Computed values

Task: estimate the r2SCAN meta-GGA result for Sc3Au2Zn4 (space group C2/m).
Answer: mean distance from Zn to its 3 nearest neighbours 2.531 Å